{"formula": "VSnS3Se", "sg": "Ima2", "case": "-2% equibiaxial strain in (001)", "xc": "HSE06", "net spin moment [μ_B/atom]": 0.16}
{"formula": "PrAg2Ga2", "sg": "I4/mmm", "xc": "BEEF-vdW", "net spin moment [μ_B/atom]": 0.51}
{"formula": "MnS2", "sg": "P63mc", "case": "-3.6% equibiaxial strain in (0001)", "xc": "LDA", "net spin moment [μ_B/atom]": 0.63}
{"formula": "Rb2CoF6", "sg": "Fm-3m", "case": "constrained to the Cs2CoF6 lattice", "xc": "HSE06", "net spin moment [μ_B/atom]": 0.11}
{"formula": "VNi", "sg": "I41/amd", "xc": "HSE06", "net spin moment [μ_B/atom]": 0.90}
{"formula": "Ta2VFe3", "sg": "R-3m", "case": "+4.5% equibiaxial strain in (0001)", "xc": "PBEsol", "net spin moment [μ_B/atom]": 0.00}
{"formula": "CsCl-type NiMn", "case": "-0.5% equibiaxial strain in (001)", "xc": "OFR2", "net spin moment [μ_B/atom]": 2.24}
{"formula": "FeSn2", "sg": "Fmmm", "xc": "PBEsol", "net spin moment [μ_B/atom]": 0.00}
{"formula": "TiNiCo6", "sg": "P4/mmm", "case": "P4/mmm configuration, 67% heteroatomic pairs", "xc": "WC", "net spin moment [μ_B/atom]": 1.04}
{"formula": "TaMnGa", "sg": "I4mm", "xc": "WC", "net spin moment [μ_B/atom]": 0.16}
{"formula": "Mn5Ga", "sg": "Cmmm", "case": "+0.5% equibiaxial strain in (001)", "xc": "PBEsol", "net spin moment [μ_B/atom]": 0.57}
{"formula": "Sr2NdRuO6", "sg": "Fm-3m", "xc": "PBEsol", "remark": "doubtful", "net spin moment [μ_B/atom]": 0.06}
{"formula": "MnCuGa2", "sg": "P4/mmm", "xc": "MS2", "net spin moment [μ_B/atom]": 0.64}
{"formula": "TaIrCo4", "sg": "F-43m", "case": "+0.75% equibiaxial strain in (001)", "xc": "HSE06", "net spin moment [μ_B/atom]": 1.32}
{"formula": "RbFeGaF6", "sg": "P312", "case": "applied [0001]–[1-100] shear of +3.6%", "xc": "mTASK", "net spin moment [μ_B/atom]": 0.44}
{"formula": "MnFe2Pt2Pd5", "sg": "P4/mmm", "case": "constrained to the MnFe2Pt2Ni5 lattice", "xc": "BEEF-vdW", "net spin moment [μ_B/atom]": 1.05}